Computed values

additional ruthenium atom in the amorphous GeSe matrix, charge state +4, ground-state site in each structural model, averaged over models
functional: DFT (r2SCAN)
remark: this method missed its lab check; a learned potential made the glass; charge or spin leaves the guest in some cells
minimum interatomic distance to Ru: 2.37 Å